DFT results

r²SCAN+rVV10 gives ordered ZrBr0.5Cl1.5 in P-6m2 a DOS effective mass m_d* of the conduction band of 2.5 m_e, an effective density of states for electrons at T = 300 K of 1e+20 cm⁻³, a CB1–CB2 separation of 0.00 eV, a hole effective mass m_h* of 0.68 m_e, a DOS effective mass m*_DOS (holes) of 1.3 m_e and a VB effective density of states at 300 K of 3.6e+19 cm⁻³.
r2SCAN meta-GGA gives Cs3HoF6 in C2/m a DOS effective mass m_d* of the conduction band of 0.49 m_e, an effective density of states for electrons at T = 300 K of 8.7e+18 cm⁻³, a CB1–CB2 separation of 1.39 eV, a hole effective mass m_h* of 7.7 m_e, a DOS effective mass m*_DOS (holes) of 8.5 m_e and a VB effective density of states at 300 K of 6.2e+20 cm⁻³.
r²SCAN+rVV10 predicts that TlSr2LaS4 in P2/m has a DOS effective mass m_d* of the conduction band of 0.91 m_e, an effective density of states for electrons at T = 300 K of 2.2e+19 cm⁻³, a CB1–CB2 separation of 1.30 eV, a hole effective mass m_h* of 0.52 m_e, a DOS effective mass m*_DOS (holes) of 0.56 m_e and a VB effective density of states at 300 K of 1.1e+19 cm⁻³.
r2SCAN meta-GGA predicts that Na8CeO6 in R-3 has a DOS effective mass m_d* of the conduction band of 49 m_e, an effective density of states for electrons at T = 300 K of 8.7e+21 cm⁻³, a CB1–CB2 separation of 0.26 eV, a hole effective mass m_h* of 9.3 m_e, a DOS effective mass m*_DOS (holes) of 22 m_e and a VB effective density of states at 300 K of 2.7e+21 cm⁻³.
r2SCAN meta-GGA gives FrZnH3 in P21/c a DOS effective mass m_d* of the conduction band of 1.5 m_e, an effective density of states for electrons at T = 300 K of 4.6e+19 cm⁻³, a CB1–CB2 separation of 0.19 eV, a hole effective mass m_h* of 1.6 m_e, a DOS effective mass m*_DOS (holes) of 2.6 m_e and a VB effective density of states at 300 K of 1.1e+20 cm⁻³.
r²SCAN+rVV10 predicts that Cs3Na3MgBr8 in R-3m has a DOS effective mass m_d* of the conduction band of 0.42 m_e, an effective density of states for electrons at T = 300 K of 6.8e+18 cm⁻³, a CB1–CB2 separation of 0.51 eV, a hole effective mass m_h* of 5.7 m_e, a DOS effective mass m*_DOS (holes) of 8.9 m_e and a VB effective density of states at 300 K of 6.7e+20 cm⁻³.
r²SCAN+rVV10 predicts that Tl2PbTcCl8 in P-1 has a DOS effective mass m_d* of the conduction band of 13 m_e, an effective density of states for electrons at T = 300 K of 1.2e+21 cm⁻³, a gap to the next-higher conduction band in the same spin channel of 0.12 eV, a hole effective mass m_h* of 5.4 m_e, a DOS effective mass m*_DOS (holes) of 7.7 m_e and a VB effective density of states at 300 K of 5.3e+20 cm⁻³.
r²SCAN+U predicts that MgTiO(BO3) in Pmc21 has a DOS effective mass m_d* of the conduction band of 16 m_e, an effective density of states for electrons at T = 300 K of 1.6e+21 cm⁻³, a gap to the next-higher conduction band in the same spin channel of 0.00 eV, a DOS effective mass m*_DOS (holes) of 33 m_e, a VB effective density of states at 300 K of 4.7e+21 cm⁻³ and a spacing between the uppermost valence band and the next one of like spin of 0.00 eV.
r²SCAN+rVV10 gives GaAlCl4 in Pnna a DOS effective mass m_d* of the conduction band of 1.9 m_e, an effective density of states for electrons at T = 300 K of 6.4e+19 cm⁻³, a CB1–CB2 separation of 0.00 eV, a hole effective mass m_h* of 3.8 m_e, a DOS effective mass m*_DOS (holes) of 6.5 m_e and a VB effective density of states at 300 K of 4.1e+20 cm⁻³.
r2SCAN meta-GGA gives Rb6CaO4 in P63mc a DOS effective mass m_d* of the conduction band of 0.53 m_e, an effective density of states for electrons at T = 300 K of 9.6e+18 cm⁻³, a CB1–CB2 separation of 1.31 eV, a hole effective mass m_h* of 4.2 m_e, a DOS effective mass m*_DOS (holes) of 3.9 m_e and a VB effective density of states at 300 K of 1.9e+20 cm⁻³.
r2SCAN meta-GGA gives Ra2InO3Br in P4/nmm a DOS effective mass m_d* of the conduction band of 0.32 m_e, an effective density of states for electrons at T = 300 K of 4.6e+18 cm⁻³, a CB1–CB2 separation of 0.26 eV, a hole effective mass m_h* of 1.1 m_e, a DOS effective mass m*_DOS (holes) of 2.4 m_e and a VB effective density of states at 300 K of 9.4e+19 cm⁻³.
r2SCAN meta-GGA predicts that MgZn2Se3 in Cc has a DOS effective mass m_d* of the conduction band of 0.16 m_e, an effective density of states for electrons at T = 300 K of 1.6e+18 cm⁻³, a CB1–CB2 separation of 1.15 eV, a hole effective mass m_h* of 0.85 m_e, a DOS effective mass m*_DOS (holes) of 2.1 m_e and a VB effective density of states at 300 K of 7.6e+19 cm⁻³.
r2SCAN meta-GGA gives Ba2SrMoO6 in Fm-3m a DOS effective mass m_d* of the conduction band of 2.1 m_e, an effective density of states for electrons at T = 300 K of 7.7e+19 cm⁻³, a CB1–CB2 separation of 0.83 eV, a hole effective mass m_h* of 2.8 m_e, a DOS effective mass m*_DOS (holes) of 8.5 m_e and a VB effective density of states at 300 K of 6.3e+20 cm⁻³.
r2SCAN meta-GGA predicts that marcasite-type OsP2 has a DOS effective mass m_d* of the conduction band of 1.3 m_e, an effective density of states for electrons at T = 300 K of 3.6e+19 cm⁻³, a CB1–CB2 separation of 0.34 eV, a hole effective mass m_h* of 0.92 m_e, a DOS effective mass m*_DOS (holes) of 2.5 m_e and a VB effective density of states at 300 K of 1e+20 cm⁻³.
r2SCAN meta-GGA predicts that LiPdRhO4 in Imma has a DOS effective mass m_d* of the conduction band of 0.69 m_e, an effective density of states for electrons at T = 300 K of 1.4e+19 cm⁻³, a CB1–CB2 separation of 0.40 eV, a hole effective mass m_h* of 1.9 m_e, a DOS effective mass m*_DOS (holes) of 2.0 m_e and a VB effective density of states at 300 K of 6.9e+19 cm⁻³.
r2SCAN meta-GGA gives SrPdP2O7 in Imma a DOS effective mass m_d* of the conduction band of 7.3 m_e, an effective density of states for electrons at T = 300 K of 4.9e+20 cm⁻³, a CB1–CB2 separation of 0.18 eV, a hole effective mass m_h* of 0.99 m_e, a DOS effective mass m*_DOS (holes) of 6.0 m_e and a VB effective density of states at 300 K of 3.7e+20 cm⁻³.
r2SCAN meta-GGA predicts that RbBiZnF6 in P-31c has a DOS effective mass m_d* of the conduction band of 1.2 m_e, an effective density of states for electrons at T = 300 K of 3.1e+19 cm⁻³, a CB1–CB2 separation of 0.21 eV, a hole effective mass m_h* of 9.3 m_e, a DOS effective mass m*_DOS (holes) of 21 m_e and a VB effective density of states at 300 K of 2.5e+21 cm⁻³.
r²SCAN+rVV10 predicts that ordered In0.5Al0.5As in R3m has a DOS effective mass m_d* of the conduction band of 0.082 m_e, an effective density of states for electrons at T = 300 K of 5.9e+17 cm⁻³, a CB1–CB2 separation of 0.67 eV, a hole effective mass m_h* of 0.40 m_e, a DOS effective mass m*_DOS (holes) of 1.0 m_e and a VB effective density of states at 300 K of 2.7e+19 cm⁻³.
r²SCAN+U gives RbMnMo2O8 in C2/m a DOS effective mass m_d* of the conduction band of 18 m_e, an effective density of states for electrons at T = 300 K of 2e+21 cm⁻³, a gap to the next-higher conduction band in the same spin channel of 1.35 eV, a hole effective mass m_h* of 10 m_e, a DOS effective mass m*_DOS (holes) of 12 m_e and a VB effective density of states at 300 K of 1e+21 cm⁻³.
r²SCAN+U gives Rb2KV2F7 in I4/mmm a DOS effective mass m_d* of the conduction band of 0.57 m_e, an effective density of states for electrons at T = 300 K of 1.1e+19 cm⁻³, a gap to the next-higher conduction band in the same spin channel of 1.16 eV, a DOS effective mass m*_DOS (holes) of 46 m_e, a VB effective density of states at 300 K of 7.9e+21 cm⁻³ and a spacing between the uppermost valence band and the next one of like spin of 0.00 eV.
r2SCAN meta-GGA gives LiGdNiPb in F-43m a DOS effective mass m_d* of the conduction band of 4.2 m_e, an effective density of states for electrons at T = 300 K of 2.1e+20 cm⁻³, a gap to the next-higher conduction band in the same spin channel of 0.81 eV, a hole effective mass m_h* of 0.32 m_e, a DOS effective mass m*_DOS (holes) of 1.5 m_e and a VB effective density of states at 300 K of 4.5e+19 cm⁻³.
r²SCAN+rVV10 gives Pb2OsF8 in P-1 a DOS effective mass m_d* of the conduction band of 29 m_e, an effective density of states for electrons at T = 300 K of 3.9e+21 cm⁻³, a gap to the next-higher conduction band in the same spin channel of 0.00 eV, a hole effective mass m_h* of 42 m_e, an in-plane hole effective mass of 36 m_e and a DOS effective mass m*_DOS (holes) of 19 m_e.
r²SCAN+rVV10 predicts that C4H2O3 in P212121 has a DOS effective mass m_d* of the conduction band of 8.0 m_e, an effective density of states for electrons at T = 300 K of 5.7e+20 cm⁻³, a CB1–CB2 separation of 0.00 eV, a hole effective mass m_h* of 4.3 m_e, a DOS effective mass m*_DOS (holes) of 8.8 m_e and a VB effective density of states at 300 K of 6.6e+20 cm⁻³.
r2SCAN meta-GGA predicts that BiIn2TaO8 in Cmmm has a DOS effective mass m_d* of the conduction band of 0.33 m_e, an effective density of states for electrons at T = 300 K of 4.7e+18 cm⁻³, a CB1–CB2 separation of 3.16 eV, a hole effective mass m_h* of 2.0 m_e, a DOS effective mass m*_DOS (holes) of 1.9 m_e and a VB effective density of states at 300 K of 6.8e+19 cm⁻³.
r²SCAN+rVV10 predicts that CH3NH3C4H5O6 in P1 has a DOS effective mass m_d* of the conduction band of 10 m_e, an effective density of states for electrons at T = 300 K of 8.5e+20 cm⁻³, a CB1–CB2 separation of 0.73 eV, a hole effective mass m_h* of 7.1 m_e, a DOS effective mass m*_DOS (holes) of 7.1 m_e and a VB effective density of states at 300 K of 4.7e+20 cm⁻³.
r2SCAN meta-GGA gives LiAcO2 in Cmcm a DOS effective mass m_d* of the conduction band of 0.59 m_e, an effective density of states for electrons at T = 300 K of 1.1e+19 cm⁻³, a CB1–CB2 separation of 1.97 eV, a hole effective mass m_h* of 1.1 m_e, a DOS effective mass m*_DOS (holes) of 3.4 m_e and a VB effective density of states at 300 K of 1.6e+20 cm⁻³.
r²SCAN+U gives Mg2ScMoO6 in P1 a DOS effective mass m_d* of the conduction band of 7.4 m_e, an effective density of states for electrons at T = 300 K of 5e+20 cm⁻³, a gap to the next-higher conduction band in the same spin channel of 0.08 eV, a hole effective mass m_h* of 8.7 m_e, a DOS effective mass m*_DOS (holes) of 9.9 m_e and a VB effective density of states at 300 K of 7.9e+20 cm⁻³.
r²SCAN+rVV10 gives C8H13Cl2N5O4Zn in P-1 a DOS effective mass m_d* of the conduction band of 10 m_e, an effective density of states for electrons at T = 300 K of 8e+20 cm⁻³, a CB1–CB2 separation of 0.06 eV, a hole effective mass m_h* of 9.8 m_e, a DOS effective mass m*_DOS (holes) of 8.2 m_e and a VB effective density of states at 300 K of 5.9e+20 cm⁻³.
r²SCAN+U predicts that Li2Fe(HPO4)(PO4) in P21 has a DOS effective mass m_d* of the conduction band of 27 m_e, an effective density of states for electrons at T = 300 K of 3.5e+21 cm⁻³, a gap to the next-higher conduction band in the same spin channel of 0.00 eV, a hole effective mass m_h* of 4.1 m_e, a DOS effective mass m*_DOS (holes) of 4.3 m_e and a VB effective density of states at 300 K of 2.2e+20 cm⁻³.
r2SCAN meta-GGA predicts that Ac2CdZrO6 in P21/c has a DOS effective mass m_d* of the conduction band of 0.40 m_e, an effective density of states for electrons at T = 300 K of 6.4e+18 cm⁻³, a CB1–CB2 separation of 0.36 eV, a hole effective mass m_h* of 1.4 m_e, a DOS effective mass m*_DOS (holes) of 1.5 m_e and a VB effective density of states at 300 K of 4.8e+19 cm⁻³.
r²SCAN+rVV10 gives hexagonal close-packed Kr a DOS effective mass m_d* of the conduction band of 0.45 m_e, an effective density of states for electrons at T = 300 K of 7.6e+18 cm⁻³, a CB1–CB2 separation of 2.28 eV, a hole effective mass m_h* of 5.1 m_e, a DOS effective mass m*_DOS (holes) of 10 m_e and a VB effective density of states at 300 K of 8e+20 cm⁻³.
r2SCAN meta-GGA predicts that NaZnGaF6 in P-31c has a DOS effective mass m_d* of the conduction band of 0.57 m_e, an effective density of states for electrons at T = 300 K of 1.1e+19 cm⁻³, a CB1–CB2 separation of 1.07 eV, a hole effective mass m_h* of 25 m_e, a DOS effective mass m*_DOS (holes) of 36 m_e and a VB effective density of states at 300 K of 5.3e+21 cm⁻³.